Calculated properties

Crystal	Symmetry	System	Theory	Remark	Result
isolated slab of 6 cation layers cleaved from bulk Fm-3m fluorite CeO2 parallel to (100)	-	-2% in-plane biaxial strain, unpassivated	one-shot HSE06 on r2SCAN+rVV10 orbitals and geometries	not checked against measurements; one-shot gaps come out too wide in this compound; the k-mesh can miss a band edge	electron affinity from the bulk CBM, averaged over both surfaces 3.70 eV
bixbyite In2O3	Ia-3	Pt on In's site, S6-symmetric In site, charge +1	r2SCAN + T-matrix	not checked against measurements; the defect's scattering is probably a little low; a charged defect's resonance can depend on the cell's size	first (lowest) phonon-scattering resonance frequency, from phase shifts, whether sharp or broad 3.7 THz